First-principles data

| crystal | system | functional | remark | result |
|---|---|---|---|---|
| a-Al$_2$O$_3$ with a surface OH coverage of 7.2 per nm² | reaction O-[C3H7Cl2Si]* + MoO2Cl2 → O-MoOCl2(O[C3H7Cl2Si])* at a full inhibitor layer of trichloro(propyl)silane (bound by Si(nPr)Cl3 + H* → SiC3H7Cl2* + HCl; 2.7 per nm²), 10 Pa gas pressure, 1.11 nm² cell | transition-state theory on ωB97M-V//r2SCAN+rVV10 | not checked against measurements; an unconfirmed saddle; one patch of a glass that a learned potential made; the product can fall back, so it assumes a further step that takes 1 s; the slab has a lower form; with estimated vibrations | log10 of the site-normalized net reaction rate in s⁻¹ at 250 °C, with competing channels neglected -5.9; log10 of the site-normalized net reaction rate in s⁻¹ at 400 °C, with competing channels neglected -7.2; log10 of the site-normalized net reaction rate in s⁻¹ at 550 °C, with competing channels neglected -8.5 |
| a-InGaZnO$_4$ at a low density of 4.75 g/cm³ | O atom (of a hydroxyl; neighbours Ga at 1.97 Å (which has 4 O), In at 2.14 Å (5 O), Zn at 2.47 Å (4 O); H at 0.981 Å; 0.98 Å from the defect) at interstitial H (charge +1; as a hydroxyl; nearest metals Ga at 2.4 Å, In at 2.7 Å, Zn at 2.9 Å, In at 2.9 Å and Zn at 3.2 Å) | LAK on r2SCAN geometries | such values missed their lab check; a learned potential made the glass; the sign means little, as η is near 1 | C_Q(¹⁷O) 6.24 MHz; EFG asymmetry parameter η 0.94 |
| pristine (100) surface of TiN | bis(ethylbenzene)molybdenum adsorbed on a full inhibitor layer of pyridine (bound by pyridine → C5H4N* + ½ H2; 4.5 per nm²), 1.78 nm² supercell | r2SCAN+rVV10 | not checked against measurements; a structure isn't fully relaxed; its electronic state is in doubt | molecular adsorption energy (negative if bound) -0.70 eV |
| reaction Ti(N(CH3)2)3(Cp)* → Ti(cyclo[CCHCHCHCH])(N(CH3)2)3* + H* on Si-terminated TiSi(210) (axes b < c < a) | - | RPBE//rev-vdW-DF2 | the barrier may be too low, as DFT didn't follow the whole path | transition-state level on the energy profile, with the gas-phase reactant as zero 1.76 eV |
| amorphous-phase SiO$_2$ | reaction Si-O + HCl → Si-Cl + H-O of one molecule with one Si-O bond, at a typical Si–O–Si linkage of 158°, breaking bond 1.61 Å, target Si bonded to 4 O, leaving O to 2 Si | r2SCAN+rVV10 | a learned potential made the glass | ΔE$_{ZPE}$ (free gas + empty glass → pre-reactive complex) 0.06 eV; zero-point energy correction to the reaction energy (relative to the free gas and the empty glass) 0.14 eV |
| HCHO + H⁺ + 2e⁻ channel in the electron ionization of gas-phase CH$_2$OH | parent molecule: hydroxymethyl radical | CCSD(T)//ωB97X-D3(BJ) | not checked against measurements | 0 K thermochemical threshold energy 14.82 eV |
| In-Ga-Zn oxide (amorphous, 5:1:6 metal atomic ratio) | O atom (bonded to 2 In and 2 Zn at 1.98 to 2.47 Å), quenched, defect-free, sample ID 1 | LAK on r2SCAN geometries | such values missed their lab check; a learned potential made the glass; the sign means little, as η is near 1 | C_Q(¹⁷O) -2.22 MHz |
| CH$_3$CC* on Si-terminated PtSi(011) (setting with b < a < c) | - | rev-vdW-DF2 | - | net Bader charge of the adsorbate -0.74 e; ΔΦ upon adsorption (1 adsorbate per 1.58 nm²) -0.51 eV; maximum harmonic vibrational wavenumber of the adsorbate 2999 1/cm |